Computed values

Formula & Case & Theory & Remark & Lower bound of log₁₀(r$_A$/r$_B$) with A = W(110) and B = fluorinated HfO$_2$ at 350 °C & Upper-bound log10 uptake-rate ratio, W(110) to fluorinated HfO$_2$, at 350 °C \\
\hline
bare W(110) versus amorphous HfO2 with 6.7 F per nm² & initial uptake of tetrakis(dimethylamido)hafnium with no inhibitor, precursor at 10 Pa & transition-state theory on rev-vdW-DF2//r²SCAN+rVV10 (no better than guessing on published processes) & this method missed its lab check on sticking probabilities; first steps on ideal surfaces, not a film's selectivity; one patch of a glass that a learned potential made; the limits are for a further step that takes 1 s or no time; the slab has a lower form; this approach missed its lab check on selectivity; uptake on W(110) may be too high; uptake on fluorinated HfO2 may be too high & 0.0 & 3.3 \\